Crystal	Symmetry	Case	Method	Remark	Result
Cl1 Sc1 Te1	-	2D sheet	PBEsol	without LO-TO splitting	highest optical phonon frequency at Γ 298 cm^-1
Ru4SiGe3	R3	on the lattice of Co4SiGe3	PBEsol	-	mean nearest-neighbour distance 2.342 Å; average distance from the Ru site to its 13 nearest neighbors 2.588 Å
trigonal Co1 Cu1 Pt1	P3m1	+4.5% biaxial strain in the (0001) plane	PET-OMat-S (machine-learned potential)	-	energy difference ΔE with respect to the unstrained lattice 52.68 meV per atom; mean biaxial stress (tension positive) 12.73 GPa
Ba2HfZrO6	P4/mmm	-	SevenNet-0 (machine-learned potential)	-	Voigt–Reuss–Hill shear modulus 92.58 GPa; Hill-averaged Young's modulus 232.2 GPa; stiffness matrix element C11 296.1 GPa; stiffness matrix element C12 88.09 GPa; stiffness matrix element C13 87.85 GPa; stiffness matrix element C33 295.1 GPa